Simulation summary

crystal, space group, case, theory, remark, result, expt.
FeNb₃, No. 123, -, DFT (r2SCAN), -, density ρ 8.494 g/cm³; average nearest-neighbor distance 2.770 Å; lattice constant a 4.487 Å; length of lattice vector c 3.248 Å; mean distance between the iron site and the 8 closest atoms 2.770 Å, -
SnMo2Se8, P-3m1, -, r2SCAN+D3(BJ), -, density ρ 5.042 g/cm³; average nearest-neighbor distance 2.363 Å; lattice constant a 7.992 Å; length of lattice vector c 5.612 Å; mean distance between the tin site and the 6 closest atoms 2.909 Å, -
Zn₇Pt, No. 225, (110) plane strained biaxially by +1.5%, DFT (r2SCAN), "doubtful: the k-mesh, or the interpolation on it, may be too coarse", density ρ 9.502 g/cm³; average nearest-neighbor distance 2.672 Å; shortest bond length from Pt to its first coordination sphere 2.672 Å; strain along the (110) plane normal -1.265 %, -
ordered Mg₀.₄Hg₀.₆Se₀.₂Te₀.₈, No. 71, -, DFT (r2SCAN), -, density ρ 7.721 g/cm³; average nearest-neighbor distance 2.918 Å; lattice constant a 4.150 Å; b-axis length 5.998 Å; length of lattice vector c 21.42 Å; mean distance between the magnesium site and the 6 closest atoms 2.936 Å, -
ZnIr₃La₄, No. 25, -, DFT (PBEsol), -, density ρ 10.47 g/cm³; average nearest-neighbor distance 2.832 Å; lattice constant a 3.977 Å; b-axis length 4.413 Å; length of lattice vector c 10.83 Å; mean distance between the iridium site and the 9 closest atoms 3.000 Å, -
ordered Si₀.₅Ge₀.₅, No. 51, -, hybrid DFT (HSE06), -, density ρ 3.918 g/cm³; average nearest-neighbor distance 2.385 Å, -
Ni₂ZrMg, No. 123, "ordered, space group P4/mmm, 33% unlike pairs", DFT (r2SCAN), -, density ρ 6.255 g/cm³; average nearest-neighbor distance 2.698 Å, -
MnCsO₂, No. 227, -, DFT (r2SCAN), -, density ρ 4.641 g/cm³; average nearest-neighbor distance 2.280 Å; lattice constant a 8.569 Å; mean distance between the manganese site and the 4 closest atoms 1.855 Å, -
ordered AlAs₀.₈₇₅Sb₀.₁₂₅, No. 121, -, DFT (r2SCAN), -, density ρ 3.787 g/cm³; average nearest-neighbor distance 2.473 Å; lattice constant a 5.741 Å; length of lattice vector c 22.94 Å; mean distance between the aluminum site and the 4 closest atoms 2.486 Å, -
ZnSn₂CaO₄, No. 44, -, HSE06+D3, -, density ρ 4.997 g/cm³; average nearest-neighbor distance 2.091 Å; lattice constant a 5.491 Å; b-axis length 5.605 Å; length of lattice vector c 8.785 Å; mean distance between the calcium site and the 4 closest atoms 2.272 Å, -
SnHg3S4, P-43m, +2% biaxial strain in the (001) plane, hybrid DFT (HSE06), -, density ρ 6.285 g/cm³; average nearest-neighbor distance 2.611 Å; shortest bond length from Sn to its first coordination sphere 2.763 Å; maximum first-shell Sn–neighbour separation r_max 2.763 Å; strain along the (001) plane normal -3.131 %, -
In₄CO₄, No. 36, -, DFT (r2SCAN), -, density ρ 5.319 g/cm³; average nearest-neighbor distance 2.088 Å; lattice constant a 6.668 Å; b-axis length 9.645 Å; length of lattice vector c 10.39 Å; mean distance between the indium site and the 4 closest atoms 2.113 Å, -
Al₂Mo, No. 139, -, DFT (r2SCAN), -, density ρ 5.467 g/cm³; average nearest-neighbor distance 2.676 Å; lattice constant a 3.220 Å; length of lattice vector c 8.783 Å; mean distance between the molybdenum site and the 8 closest atoms 2.676 Å, -
cubic scandium mononitride, -, (001) plane strained biaxially by +0.5%, DFT (r2SCAN), -, density ρ 4.238 g/cm³; average nearest-neighbor distance 2.249 Å; shortest bond length from N to its first coordination sphere 2.249 Å; maximum first-shell N–neighbour separation r_max 2.266 Å; strain along the (001) plane normal -0.264 %, "unstrained ScN (cubic, Fm-3m): density 4.21 g/cm³ (theoretical (fully dense) density)"
ordered Ti₁.₅Hf₁.₅V, No. 71, -, DFT (r2SCAN), -, density ρ 9.016 g/cm³; average nearest-neighbor distance 2.705 Å; lattice constant a 3.342 Å; b-axis length 4.608 Å; length of lattice vector c 18.68 Å; mean distance between the hafnium site and the 8 closest atoms 2.909 Å, -
Ag2CuAsS4, Ama2, -, DFT (r2SCAN), -, density ρ 4.836 g/cm³; average nearest-neighbor distance 2.296 Å; lattice constant a 8.821 Å; b-axis length 7.866 Å; length of lattice vector c 9.549 Å, -
VScNO, No. 123, -, hybrid DFT (HSE06), -, density ρ 4.960 g/cm³; average nearest-neighbor distance 2.175 Å; lattice constant a 3.113 Å; length of lattice vector c 4.350 Å; mean distance between the scandium site and the 6 closest atoms 2.192 Å, -
In4Al3N2Sb5, R3m, -, DFT (r2SCAN), -, density ρ 5.223 g/cm³; average nearest-neighbor distance 2.476 Å; lattice constant a 4.213 Å; length of lattice vector c 73.02 Å; mean distance between the antimony site and the 4 closest atoms 2.704 Å, -
Tl₄Rh₆NbTi, No. 65, -, DFT (r2SCAN), -, density ρ 12.71 g/cm³; average nearest-neighbor distance 2.749 Å; lattice constant a 6.303 Å; b-axis length 20.81 Å; length of lattice vector c 3.139 Å; mean distance between the thallium site and the 14 closest atoms 3.064 Å, -
Mo₃NbTa₂, No. 139, "ordered, space group I4/mmm, 67% unlike pairs", DFT (r2SCAN), -, density ρ 12.32 g/cm³; average nearest-neighbor distance 2.785 Å; lattice constant a 4.549 Å; length of lattice vector c 19.35 Å, -
InTiSc₂O₆, No. 146, -, DFT (r2SCAN), -, density ρ 4.912 g/cm³; average nearest-neighbor distance 2.055 Å; lattice constant a 5.335 Å; length of lattice vector c 14.34 Å; mean distance between the indium site and the 3 closest atoms 2.122 Å, -
TiVGe, P-62m, -, DFT (PBEsol), -, density ρ 6.443 g/cm³; average nearest-neighbor distance 2.530 Å; lattice constant a 6.724 Å; length of lattice vector c 3.386 Å; mean distance between the vanadium site and the 12 closest atoms 2.773 Å, -
Ti₄Mg₂CN, No. 164, -, DFT (r2SCAN), -, density ρ 3.673 g/cm³; average nearest-neighbor distance 2.341 Å; lattice constant a 3.076 Å; length of lattice vector c 14.68 Å; mean distance between the titanium site and the 3 closest atoms 2.096 Å, -
GaZnRuIr, No. 216, (110) plane strained biaxially by -2%, DFT (r2SCAN), -, density ρ 13.42 g/cm³; average nearest-neighbor distance 2.549 Å; shortest bond length from Ga to its first coordination sphere 2.547 Å; maximum first-shell Ga–neighbour separation r_max 2.619 Å; strain along the (110) plane normal 1.700 %, -
AsAl₂CNO, No. 166, -, DFT (r2SCAN), -, density ρ 4.157 g/cm³; average nearest-neighbor distance 1.966 Å; lattice constant a 3.228 Å; length of lattice vector c 45.38 Å; mean distance between the arsenic site and the 6 closest atoms 2.285 Å, -
MoNbS₄, No. 160, -, r2SCAN+D3(BJ), -, density ρ 4.769 g/cm³; average nearest-neighbor distance 2.435 Å; lattice constant a 3.251 Å; length of lattice vector c 36.18 Å; mean distance between the molybdenum site and the 6 closest atoms 2.418 Å, -
InSO3H, P-1, -, DFT (r2SCAN), -, density ρ 4.279 g/cm³; average nearest-neighbor distance 1.639 Å; lattice constant a 3.775 Å; b-axis length 6.435 Å; length of lattice vector c 6.447 Å; mean distance between the sulfur site and the 3 closest atoms 1.546 Å, -
CuAuTe, No. 63, -, DFT (r2SCAN), -, density ρ 9.378 g/cm³; average nearest-neighbor distance 2.604 Å; lattice constant a 4.205 Å; b-axis length 8.237 Å; length of lattice vector c 7.937 Å; mean distance between the tellurium site and the 5 closest atoms 2.607 Å, -
Ca6SiGe5, C2, -, DFT (r2SCAN), -, density ρ 3.566 g/cm³; average nearest-neighbor distance 2.821 Å; lattice constant a 9.190 Å; b-axis length 10.78 Å; length of lattice vector c 6.059 Å; lattice parameter β (conventional cell) 101.4 deg, -
Hg₂PdK₂Cl₈, No. 12, -, hybrid DFT (HSE06), -, density ρ 3.786 g/cm³; average nearest-neighbor distance 2.467 Å; lattice constant a 11.36 Å; b-axis length 6.916 Å; length of lattice vector c 10.12 Å; lattice parameter β (conventional cell) 106.4 deg, -
AlNi₃S₄, No. 121, -, DFT (r2SCAN), -, density ρ 4.160 g/cm³; average nearest-neighbor distance 2.195 Å; lattice constant a 5.081 Å; length of lattice vector c 10.24 Å; mean distance between the nickel site and the 4 closest atoms 2.183 Å, -
InCu₃PbS₄, No. 40, -, DFT (r2SCAN), -, density ρ 5.840 g/cm³; average nearest-neighbor distance 2.395 Å; lattice constant a 10.36 Å; b-axis length 10.59 Å; length of lattice vector c 6.646 Å; mean distance between the lead site and the 16 closest atoms 3.407 Å, -